| formula | symmetry | theory | result |
|---|---|---|---|
| La3AgSb2Te2 | Cc | HSE06 | calculated smallest direct band-gap energy E_g,dir 0.58 eV; calculated SOC-corrected band gap 0.39 eV |
| Co2 Ga3 Mn1 | P-3m1 | r²SCAN | magnetic moment per atom 0.8 μB per atom |